First-principles data

## gaseous SnCl2(SMe2), name: dichloro(dimethyl sulfide)tin
G0W0@ωB97X-D3(BJ)//ωB97X-D3(BJ) results
remark: not checked against measurements
binding energy of occupied level 14 counted down from the HOMO, degenerate levels counted once: 23.7 eV
binding energy of occupied level 15 counted down from the HOMO, degenerate levels counted once: 23.8 eV
binding energy of occupied level 16 counted down from the HOMO, degenerate levels counted once: 26.2 eV

## gaseous Te(OH)(OiPr), name: hydroxo(isopropoxo)tellurium
G0W0@ωB97X-D3(BJ)//ωB97X-D3(BJ) results
remark: not checked against measurements
binding energy of occupied level 14 counted down from the HOMO, degenerate levels counted once: 19.1 eV
binding energy of occupied level 15 counted down from the HOMO, degenerate levels counted once: 20.3 eV
binding energy of occupied level 16 counted down from the HOMO, degenerate levels counted once: 22.5 eV
binding energy of occupied level 17 counted down from the HOMO, degenerate levels counted once: 24.6 eV
binding energy of occupied level 18 counted down from the HOMO, degenerate levels counted once: 30.8 eV

## gaseous ZnMe(SiCl3), name: methyl(trichlorosilyl)zinc
G0W0@ωB97X-D3(BJ)//ωB97X-D3(BJ) results
remark: not checked against measurements
binding energy of occupied level 14 counted down from the HOMO, degenerate levels counted once: 26.1 eV

## gaseous ZnH(OSiMe3), name: hydrido(trimethylsiloxo)zinc
G0W0@ωB97X-D3(BJ)//ωB97X-D3(BJ) results
remark: not checked against measurements
binding energy of occupied level 14 counted down from the HOMO, degenerate levels counted once: 22.7 eV
binding energy of occupied level 15 counted down from the HOMO, degenerate levels counted once: 28.9 eV

## gaseous GeMe(OMe)3, name: trimethoxy(methyl)germane
G0W0@ωB97X-D3(BJ)//ωB97X-D3(BJ) results
remark: not checked against measurements
binding energy of occupied level 14 counted down from the HOMO, degenerate levels counted once: 22.1 eV
binding energy of occupied level 15 counted down from the HOMO, degenerate levels counted once: 23.3 eV
binding energy of occupied level 16 counted down from the HOMO, degenerate levels counted once: 30.4 eV
binding energy of occupied level 17 counted down from the HOMO, degenerate levels counted once: 31.1 eV

## gaseous In(hfac), name: (hexafluoroacetylacetonato)indium
G0W0@ωB97X-D3(BJ)//ωB97X-D3(BJ) results
remark: not checked against measurements
binding energy of occupied level 14 counted down from the HOMO, degenerate levels counted once: 17.0 eV
binding energy of occupied level 15 counted down from the HOMO, degenerate levels counted once: 18.3 eV
binding energy of occupied level 16 counted down from the HOMO, degenerate levels counted once: 18.5 eV
binding energy of occupied level 17 counted down from the HOMO, degenerate levels counted once: 20.4 eV
binding energy of occupied level 18 counted down from the HOMO, degenerate levels counted once: 21.0 eV
binding energy of occupied level 19 counted down from the HOMO, degenerate levels counted once: 22.0 eV

## gaseous MgCl(NEt2), name: chloro(diethylamido)magnesium
G0W0@ωB97X-D3(BJ)//ωB97X-D3(BJ) results
remark: not checked against measurements
binding energy of occupied level 14 counted down from the HOMO, degenerate levels counted once: 20.4 eV
binding energy of occupied level 15 counted down from the HOMO, degenerate levels counted once: 23.0 eV
binding energy of occupied level 16 counted down from the HOMO, degenerate levels counted once: 23.7 eV
binding energy of occupied level 17 counted down from the HOMO, degenerate levels counted once: 24.7 eV
binding energy of occupied level 18 counted down from the HOMO, degenerate levels counted once: 27.1 eV

## gaseous SnCl4(OMe2), name: tetrachloro(dimethyl ether)tin
G0W0@ωB97X-D3(BJ)//ωB97X-D3(BJ) results
remark: not checked against measurements
binding energy of occupied level 14 counted down from the HOMO, degenerate levels counted once: 17.5 eV
binding energy of occupied level 15 counted down from the HOMO, degenerate levels counted once: 18.0 eV
binding energy of occupied level 16 counted down from the HOMO, degenerate levels counted once: 22.4 eV
binding energy of occupied level 17 counted down from the HOMO, degenerate levels counted once: 24.4 eV
binding energy of occupied level 18 counted down from the HOMO, degenerate levels counted once: 24.5 eV
binding energy of occupied level 19 counted down from the HOMO, degenerate levels counted once: 25.1 eV

## gaseous Mg(EtCp)F, name: (ethylcyclopentadienyl)fluoromagnesium
G0W0@ωB97X-D3(BJ)//ωB97X-D3(BJ) results
remark: not checked against measurements
binding energy of occupied level 14 counted down from the HOMO, degenerate levels counted once: 20.7 eV
binding energy of occupied level 15 counted down from the HOMO, degenerate levels counted once: 22.6 eV
binding energy of occupied level 16 counted down from the HOMO, degenerate levels counted once: 25.0 eV
binding energy of occupied level 17 counted down from the HOMO, degenerate levels counted once: 27.2 eV
binding energy of occupied level 18 counted down from the HOMO, degenerate levels counted once: 33.7 eV